crystal & symmetry & functional & imaginary dielectric function ε2 (interband only) at 0.5 eV & imaginary dielectric function ε2 (interband only) at 0.75 eV & imaginary dielectric function ε2 (interband only) at 1 eV & imaginary dielectric function ε2 (interband only) at 1.25 eV & imaginary dielectric function ε2 (interband only) at 1.5 eV & imaginary dielectric function ε2 (interband only) at 2 eV \\
\hline
Ca4AuN2 & Cmcm & r2SCAN meta-GGA & 13 & 3.7 & 2.5 & 1.5 & 2.8 & 6.2 \\
Sr2InAl & Amm2 & r2SCAN meta-GGA & 15 & 19 & 20 & 20 & 22 & 11 \\